Simulation summary

## CaAl3Ge (space group P1), neutral Al-on-Ge antisite, 25-atom cell
optB88-vdW results
electronic density of states near the Fermi level (within about 0.4 eV): 0.402 states/eV per atom

## Pt₅SiBi (space group P4/mmm, #123)
vdW-DF-cx results
remark: doubtful: the average over energy may be far from the value at the Fermi level itself, and can even change the other way
electronic density of states near the Fermi level (within about 0.4 eV): 0.444 states/eV per atom

## ZrMoN2 (space group R-3), neutral Mo vacancy (site 2 of 2), 48-atom cell
HSE06 results
remark: doubtful: a reported test of magnetic order or of stability may not show what is said of it
electronic density of states near the Fermi level (within about 0.4 eV): 0.237 states/eV per atom

## LiCu₃ (space group Pm3̄m, #221)
vdW-DF3-opt1 results
electronic density of states near the Fermi level (within about 0.4 eV): 0.295 states/eV per atom

## Ga₃S₄ (space group I4₁/amd, #141), neutral interstitial H atom (Hᵢ), 28-atom supercell
HSE06 results
electronic density of states near the Fermi level (within about 0.4 eV): 0.191 states/eV per atom

## Pt₄Au₃ (space group R3̄m, #166), Pd replacing Pt (PdPt) (site 1 of 2), Pd doping level: 25%
PBEsol results
electronic density of states near the Fermi level (within about 0.4 eV): 0.996 states/eV per atom

## PtPdAgGa (space group P4mm, #99)
r2SCAN+SOC results
electronic density of states near the Fermi level (within about 0.4 eV): 0.253 states/eV per atom

## Co₃Cu₃S₈ (space group R3̄m, #166), neutral Co monovacancy (VCo), 28-atom supercell
LDA results
electronic density of states near the Fermi level (within about 0.4 eV): 0.588 states/eV per atom

## mitrofanovite Pt₃Te₄ (space group R3̄m, #166), Y replacing Pt (YPt) (next to 6 Te), 1-in-21 replacement
r2SCAN+SOC results
electronic density of states near the Fermi level (within about 0.4 eV): 0.369 states/eV per atom

## Nb₂Al₃ (space group Fdd2, #43), Zn replacing Al (ZnAl) (10-fold site), 1-in-18 replacement
PBEsol results
electronic density of states near the Fermi level (within about 0.4 eV): 0.519 states/eV per atom

## Pt₇Sb (space group Fm3̄m, #225), In replacing Sb (InSb), In doping level: 12.5%
r²SCAN results
electronic density of states near the Fermi level (within about 0.4 eV): 1.000 states/eV per atom

## La₈SiBi₅ (space group I4̄, #82)
r2SCAN+D3(BJ)-ATM results
electronic density of states near the Fermi level (within about 0.4 eV): 0.896 states/eV per atom

## Zr₁₀Ga₃Sb₃ (space group P6̄2m, #189), neutral Zr monovacancy (VZr) (8-fold site), 32-atom supercell
mBEEF results
electronic density of states near the Fermi level (within about 0.4 eV): 0.631 states/eV per atom

## Mn₂Ag₂AlS₆ (space group C2/m, #12)
PBEsol results
electronic density of states near the Fermi level (within about 0.4 eV): 0.377 states/eV per atom
spin polarization near EF: -86.86 %
largest local magnetic moment (spin contribution): 2.382 Bohr magnetons

## Ag₅F₆ (space group C2/m, #12), neutral Ag monovacancy (VAg) (site 2 of 3), 33-atom supercell
PBEsol results
electronic density of states near the Fermi level (within about 0.4 eV): 0.483 states/eV per atom

## AuAl₇ (space group Fm3̄m, #225), neutral Al monovacancy (VAl) (next to 10 Al and 2 Au), 64-atom supercell
r²SCAN results
remark: doubtful
electronic density of states near the Fermi level (within about 0.4 eV): 0.375 states/eV per atom